Computed values

orthorhombic TaRhP in #62, (110) surface plane by r2SCAN -> surface energy per unit area 1.8 J/m^2